First-principles data

Q: What does r2SCAN+rVV10 give for the reaction Al-O-H* + LaCp3 → Al-O-La(C5H5)2* + CpH (next cycle's ligand exchange; following O-H* + AlMe3 → O-AlMe2* + CH4 and then O-AlMe2* + H2O → O-AlMe(OH)* + CH4 and then O-AlMe(OH)* + H2O → O-Al(OH)2* + CH4; the grafted Al is bonded to one O and one OH of the surface) on α-cristobalite SiO2(101) with 4.9 single silanols per nm² (1.63 nm² cell) (remark: the reference surface relaxed to a lower form; the starting fragment isn't quite the equation's)?
A: The E_HOMO (slab, vs. vacuum, before reaction) is -7.58 eV, the vacuum-referenced LUMO level of the slab prior to the reaction is -1.37 eV and the outward dipole moment of the cell at the transition state relative to the unreacted surface is 0.07 e Å.